Simulation summary

r²SCAN+rVV10 gives a free-standing (100) film of 8 cation layers cut from tetragonal (P42/nmc) HfO2 (indexed on a 3.6 × 3.6 × 5.2 Å cell, with 1 × (O replaced by 2 F) on each face per 37 Å² cell) (remark: not checked against measurements; it may have no barrier to the lower form; only metastable) a mean bond length of F bound to 1 cation (at the face with the lower vacuum level) of 1.91 Å, a mean Bader charge of F bound to 1 cation (at the face with the lower vacuum level) of -0.69 e, a ⟨d_M–F⟩ for μ_2-F at the lower-E_vac surface of 2.16 Å, an average Bader charge Q_B of fluorine with 2 neighbouring cations at the face where the vacuum level is lower of -0.77 e, a ⟨d_M–O⟩ for μ_3-O at the lower-E_vac surface of 2.10 Å and an average Bader charge Q_B of oxygen with 3 neighbouring cations at the face where the vacuum level is lower of -1.29 e.
DFT (r2SCAN) predicts that a Zn atom (bonded to 4 O and 1 H; to 5 O without the defect; 2.18 Å from the defect) at an O vacancy holding two H (charge 0; as two H on metals; the missing O was bonded to 1 In, 1 Ga and 1 Zn; nearest metals Ga at 1.9 Å, Zn at 2.3 Å, In at 2.5 Å, Ga at 2.8 Å and Ga at 3.1 Å) in amorphous form of InGaZnO4 (remark: such values missed their lab check; a learned potential made the glass; includes a lasting rearrangement of the glass) has a QCC C_Q for Zn-67 of -29.6 MHz and an asymmetry parameter η of the electric field gradient tensor of 0.22.
r²SCAN+rVV10 predicts that Cd on Sn's site in free-standing monolayer 1T-SnSe2 (remark: not checked against measurements) has a formation energy when neutral (from hcp Cd and α-Sn) of 1.42 eV.
transition-state theory on optB88-vdW//r²SCAN+rVV10 predicts that the reaction [C5H13O2Si]* + Ru(tmm)(CO)3 → [C5H13O2Si]Ru(tmm)(CO)2* + CO (Ru(tmm)(CO)3 = tricarbonyl(trimethylenemethane)ruthenium) at a full inhibitor layer of trimethoxy(propyl)silane (bound by Si(nPr)(OMe)3 + H* → SiC5H13O2* + CH4O; 2.8 per nm²) on amorphous SiO2 with 4.1 OH per nm² (1.45 nm² cell, gas at 10 Pa) (remark: not checked against measurements; an unconfirmed saddle; one patch of a glass that a learned potential made; the separated products may be too high; the slab has a lower form; with estimated vibrations) has a log10(net TOF / s⁻¹) at 150 °C, without competing reactions of -14.3, a log10(net TOF / s⁻¹) at 250 °C, without competing reactions of -11.9 and a log10(net TOF / s⁻¹) at 350 °C, without competing reactions of -10.3.
ωB97X-D3(BJ) predicts that gaseous NiCpF⁺ (doublet, cation of: (cyclopentadienyl)fluoronickel) has a ZPE of 2.319 eV.
r²SCAN+rVV10 gives platinum cluster (n = 3) on a bare WC(0001) substrate with an tungsten-terminated surface (most stable 3D or vertical isomer) a r_min(Pt-Pt) within the cluster of 2.49 Å, a closest contact with a surface W atom of 2.54 Å, an overall charge state of the cluster from Bader charge analysis of -1.67 e, a μ_spin(cluster), Hirshfeld of 0.0 μ_B and a cluster–substrate binding energy excluding the relaxation of the detached cluster (positive = bound) of 11.16 eV.
scalar-relativistic CCSD(T) predicts that the isolated neutral Be–Sn diatomic system (ΔE = E_pair − ΣE_atom, lowest electronic state identified) (remark: not checked against measurements) has an energy relative to the separated atoms at R = 0.4 Å of 812.3 eV, an energy relative to the separated atoms at R = 0.45 Å of 601.1 eV, an energy relative to the separated atoms at R = 0.5 Å of 458.3 eV, an energy relative to the separated atoms at R = 0.6 Å of 275.5 eV, an energy relative to the separated atoms at R = 0.7 Å of 165.6 eV and an energy relative to the separated atoms at R = 0.8 Å of 102.2 eV.
r²SCAN+rVV10 predicts that S adsorbed on clean NiAl(110), coverage 1.1 nm⁻² (0.92 nm² surface cell) has a pre-modification mean Bader charge of surface Ni that becomes bonded to 1 added S of -1.81 e, a mean net atomic charge (Bader) after modification, surface Ni with 1 added S neighbours of -1.40 e, a mean d(Ni–Al) of intact back bonds, pre-modification, surface Ni receiving 1 added S of 2.448 Å and a mean bond distance from surface Ni carrying 1 added S to its back-bonded Al neighbours, intact bonds, after modification of 2.483 Å.